DFT results

We ran LDA on a (100)-oriented surface of Fe₂CoNi (Imm2, orthorhombic) (film thickness 6.2 Å) (remark: doubtful: it includes the strain energy of another functional's geometry) and found that its surface energy is 3.1 J/m2.

We ran r2SCAN+rVV10 on a (110)-oriented surface of tetragonal CrB (film thickness 6.1 Å) (remark: doubtful: it includes the strain energy of another functional's geometry) and found that its surface energy is 3.4 J/m2.

When a (001)-oriented surface of villiaumite (NaF) (film thickness 13.9 Å) is calculated with LDA (remark: doubtful: it includes the strain energy of another functional's geometry), the surface energy is 0.4 J/m2.

We ran GGA-PBEsol on a (001)-oriented surface of Na₂CdSnS₄ (I4̄2m, tetragonal) (film thickness 16.4 Å) and found that its surface energy is 0.8 J/m2.

When a (110)-oriented surface of ScTaGe₄ (F222, orthorhombic) (film thickness 8.8 Å) is calculated with GGA-PBEsol, the surface energy is 1.6 J/m2.

We ran GGA-PBE on the (110) surface of LaNiSi (I41md) (7.4 Å film) and found that its surface energy is 1.1 J/m2.

When a (111)-oriented surface of NiAg₃ (Pm3̄m, cubic) (film thickness 11.3 Å) is calculated with EAM (force field), the surface energy is 1.0 J/m2.

We ran GGA-PBE on a (100)-oriented surface of ordered InP₀.₈As₀.₂ (I4̄m2, tetragonal) (film thickness 8.5 Å) and found that its surface energy is 0.5 J/m2.

When a (010)-oriented surface of WMo₂ (Cmmm, orthorhombic) (film thickness 13.2 Å) is calculated with r2SCAN+rVV10 (remark: doubtful: it includes the strain energy of another functional's geometry), the surface energy is 3.6 J/m2.

When the (001) surface of TaNi3 (Pmmn) (9.1 Å film) is calculated with GGA-PBEsol (remark: doubtful: it includes the strain energy of another functional's geometry), the surface energy is 2.9 J/m2.

We ran r²SCAN on a (110)-oriented surface of HfSnS₄ (Imma, orthorhombic) (film thickness 10.3 Å) and found that its surface energy is 0.4 J/m2.

Experiment gives ZrO2 (monoclinic, P21/c) a mean surface energy of 1.9 J/m² (surface enthalpy, derived from experimental data). When the (100) surface of ZrO2 (Pca21) (5.3 Å film) is calculated with r2SCAN+rVV10 (remark: doubtful: the cells may differ in a second way, such as a distortion that only some of them made, so their differences needn't come from the stated change), the surface energy is 1.6 J/m2.

We ran PET-OMat-S (machine-learned potential) on a (110)-oriented surface of zinc blende AlP (film thickness 3.9 Å) and found that its surface energy is 0.7 J/m2.

When the (110) surface of TiWGe2Si2 (F222) (4.1 Å film) is calculated with PET-OMat-S (machine-learned potential), the surface energy is 1.2 J/m2.

When a (112̄0)-oriented surface of CoNiSi₄ (R3̄m, rhombohedral) (film thickness 5.7 Å) is calculated with PET-OMat-S (machine-learned potential), the surface energy is 1.5 J/m2.

We ran PET-MAD-S 1.6 (machine-learned potential) on a (010)-oriented surface of WNbO₄ (Cmmm, orthorhombic) (film thickness 10.6 Å) and found that its surface energy is 1.5 J/m2.

We ran GGA-PBE on a (001)-oriented surface of rutile-type VF₂ (film thickness 8.2 Å) and found that its surface energy is 1.0 J/m2.

When the (110) surface of chalcopyrite LiInSe2 (I-42d) (6.3 Å film) is calculated with PBEsol+D3(BJ) (remark: doubtful: it includes the strain energy of another functional's geometry), the surface energy is 0.7 J/m2.

When a (110)-oriented surface of B2 AgSc (Pm3̄m, cubic) (film thickness 7.2 Å) is calculated with PET-MAD-S 1.6 (machine-learned potential), the surface energy is 1.3 J/m2.

We ran PW91 on a (001)-oriented surface of ordered CoGe₀.₅Si₀.₅ (P2₁, monoclinic) (film thickness 9.0 Å) (remark: doubtful: it includes the strain energy of another functional's geometry) and found that its surface energy is 1.7 J/m2.

We ran WC on a (112̄0)-oriented surface of Co₃ZnSi₅ (P3m1, trigonal) (film thickness 3.8 Å) (remark: doubtful: it includes the strain energy of another functional's geometry) and found that its surface energy is 1.9 J/m2.

We ran GGA-PBEsol on the (110) surface of Cs2BrI (P4/mmm) (6.2 Å film) and found that its surface energy is 0.1 J/m2.

When the (010) surface of Cd4SSe3 (Cm) (4.3 Å film) is calculated with revPBE+D3(BJ) (remark: doubtful: it includes the strain energy of another functional's geometry), the surface energy is 0.6 J/m2.

We ran r²SCAN on the (11-20) surface of α-LiAlO2 (R-3m) (11.2 Å film) and found that its surface energy is 2.3 J/m2.